formula & space group & case & theory & remark & result \\
\hline
PdGa3 & Cmcm & (100) surface, 5.1 Å film & r²SCAN+SOC & doubtful & DOS near E$_{F}$ (about ±0.2 eV) 0.390 states/eV per atom \\
tetragonal Ir$_{5}$Ru & P4/mmm & - & HSE06 hybrid DFT & - & DOS near E$_{F}$ (about ±0.2 eV) 0.670 states/eV per atom \\
Y2CoAl4Ge2 & - & (001) film, about 10 Å thick (on the ordered crystal's own axes) & AM05 & doubtful & DOS near E$_{F}$ (about ±0.2 eV) 0.612 states/eV per atom \\
tetragonal Ag$_{4}$Sc & I4/m & - & HSE06 hybrid DFT & - & DOS near E$_{F}$ (about ±0.2 eV) 0.298 states/eV per atom \\
cubic In$_{2}$Mg$_{6}$N & Fm$\bar{3}$m & - & GGA-PBEsol & - & DOS near E$_{F}$ (about ±0.2 eV) 0.450 states/eV per atom \\
rhombohedral Ni$_{3}$Pt$_{2}$Co$_{2}$ & R$\bar{3}$m & (11$\bar{2}$0) facet, 3.9 Å thick & r2SCAN meta-GGA & - & DOS near E$_{F}$ (about ±0.2 eV) 0.932 states/eV per atom; maximum local spin moment 2.173 μB \\
orthorhombic RhTaGe & Pnma & (010) facet, 3.8 Å thick & rev-vdW-DF2 & - & DOS near E$_{F}$ (about ±0.2 eV) 0.860 states/eV per atom \\
monoclinic La$_{6}$NSe$_{3}$S$_{2}$ & C2/m & (010) facet, 6.1 Å thick & WC & - & DOS near E$_{F}$ (about ±0.2 eV) 0.524 states/eV per atom \\
La8Al2Ge & C2/m & (001) surface, 13.4 Å film & DFT-LDA & - & DOS near E$_{F}$ (about ±0.2 eV) 1.139 states/eV per atom \\
hcp Ru & P6$_{3}$/mmc & (10$\bar{1}$1) facet, 4.1 Å thick & r²SCAN+D3(BJ)-ATM & - & DOS near E$_{F}$ (about ±0.2 eV) 1.082 states/eV per atom \\
rhombohedral Sr$_{2}$P & R$\bar{3}$m & (11$\bar{2}$0) facet, 4.5 Å thick & r2SCAN meta-GGA & - & DOS near E$_{F}$ (about ±0.2 eV) 0.562 states/eV per atom \\
orthorhombic Ti$_{2}$HfN$_{2}$ & Immm & (100) facet, 4.6 Å thick & HSE06 hybrid DFT & - & DOS near E$_{F}$ (about ±0.2 eV) 0.487 states/eV per atom \\
tetragonal Co$_{3}$Fe$_{5}$ & I4/mmm & (100) facet, 9.9 Å thick & HISS & doubtful: the cells may be in different spin or electronic states, so their differences needn't come from the stated change & DOS near E$_{F}$ (about ±0.2 eV) 0.117 states/eV per atom; spin polarization near the Fermi level 75.28 % \\
Bi3Se4 & R-3m & sheet, 1 layer & rev-vdW-DF2 & - & DOS near E$_{F}$ (about ±0.2 eV) 0.335 states/eV per atom \\
tetragonal TaZr$_{2}$Ge$_{2}$ & P4/mbm & (100) facet, 6.9 Å thick & MS-PBEl & - & DOS near E$_{F}$ (about ±0.2 eV) 0.999 states/eV per atom \\
tetragonal Pd$_{2}$Ti & I4/mmm & (001) facet, 12.9 Å thick & r²SCAN+SOC & - & DOS near E$_{F}$ (about ±0.2 eV) 0.841 states/eV per atom \\
tetragonal YC$_{2}$ & I4/mmm & (001) facet, 12.3 Å thick & MS0 & - & DOS near E$_{F}$ (about ±0.2 eV) 0.278 states/eV per atom \\
MgSn5 & P-62m & (10-10) surface, 14.8 Å film & r2SCAN meta-GGA & doubtful & DOS near E$_{F}$ (about ±0.2 eV) 0.370 states/eV per atom \\
TaB2 & I41/amd & (100) surface, 7.9 Å film & r²SCAN+rVV10 & - & DOS near E$_{F}$ (about ±0.2 eV) 0.242 states/eV per atom \\
monoclinic Zr$_{2}$Hf$_{3}$N$_{4}$ & C2/m & - & HSE06 hybrid DFT & - & DOS near E$_{F}$ (about ±0.2 eV) 0.286 states/eV per atom \\
cubic Zn$_{2}$ZrMg & Fm$\bar{3}$m & (110) facet, 20.7 Å thick & HSEsol & - & DOS near E$_{F}$ (about ±0.2 eV) 0.323 states/eV per atom \\
AlIrLa & - & slab cut parallel to the (010) plane, approximately 8 Å thick, indexed in the unit cell of the ordered structure & MS0 & - & DOS near E$_{F}$ (about ±0.2 eV) 0.685 states/eV per atom \\
tetragonal Ga$_{2}$PdIrLa & P4/nmm & - & GGA-PBEsol & - & DOS near E$_{F}$ (about ±0.2 eV) 0.811 states/eV per atom \\
tetragonal PdMoV$_{2}$ & P4/mmm & (110) facet, 10.8 Å thick & r2SCAN meta-GGA & - & DOS near E$_{F}$ (about ±0.2 eV) 1.003 states/eV per atom \\
monoclinic WTaS$_{2}$Se$_{2}$ & Cm & free-standing 2D crystal, 2-layer stack & r²SCAN+SOC & - & DOS near E$_{F}$ (about ±0.2 eV) 0.407 states/eV per atom \\
CaNiGa2 & Cmcm & (110) surface, 7.4 Å film & HSE06 hybrid DFT & doubtful & DOS near E$_{F}$ (about ±0.2 eV) 0.256 states/eV per atom \\
tetragonal W$_{4}$VTa & P4/mmm & - & BEEF-vdW & - & DOS near E$_{F}$ (about ±0.2 eV) 0.430 states/eV per atom \\
trigonal Au$_{6}$GeBi$_{2}$ & P$\bar{3}$m1 & (0001) facet, 11.6 Å thick & HSE03 & - & DOS near E$_{F}$ (about ±0.2 eV) 0.326 states/eV per atom \\
tetragonal RuGeSi & P4/nmm & (001) facet, 21.5 Å thick & DFT-LDA & - & DOS near E$_{F}$ (about ±0.2 eV) 0.357 states/eV per atom \\
cubic CoMn$_{3}$ & Fm$\bar{3}$m & (110) facet, 4.0 Å thick & r²SCAN+rVV10 & - & DOS near E$_{F}$ (about ±0.2 eV) 0.803 states/eV per atom; spin polarization near the Fermi level -49.09 %; maximum local spin moment 4.112 μB \\
tetragonal Ni$_{2}$NpGe$_{2}$ & I4/mmm & (100) facet, 8.0 Å thick & PBEsol+SOC & not the ground state & DOS near E$_{F}$ (about ±0.2 eV) 1.551 states/eV per atom; maximum local spin moment 3.572 μB; largest absolute orbital contribution to an atom's magnetic moment 4.025 μB \\
orthorhombic AgW$_{3}$ & Immm & (010) facet, 6.6 Å thick & optB88-vdW & - & DOS near E$_{F}$ (about ±0.2 eV) 0.997 states/eV per atom \\